First-principles data

* hydrogenated amorphous carbon with 36 atomic percent hydrogen (simulated as C96H54), one triplet O2 molecule: PBE0-D3(BJ) on r2SCAN+rVV10 geometries (remark: not checked against measurements; the glass is a bond-switching model; the search can miss sites where the gas takes an electron or reacts; in some cells another electronic state may be lower) solution energy at the lowest site (from the free gas, negative if bound, median over 5 cells) -0.18 eV
* the aqueous equilibrium [Zn(H2O)6]²⁺ + HO2⁻ ⇌ [Zn(HO2)(H2O)5]⁺ + H2O, ligand, in any protonation state: peroxide: ωB97M-V/SMD//B3LYP-D4 with no outer waters (remark: this method missed its lab check; the method's mean absolute error on like measurements is 8.1 log units) log10 of the binding constant at 25 °C 9.6, standard Gibbs energy of reaction at 25 °C -54.9 kJ/mol